At the r2SCAN level, spinel zinc indate (space group Fd-3m, cubic) (face: (1 1 1)) shows a surface energy of the most stable (111) termination of 1.39 J/m².
According to r2SCAN, C15 HfNi2 (face: (1 1 1)) has a surface energy of the most stable (111) termination of 2.29 J/m².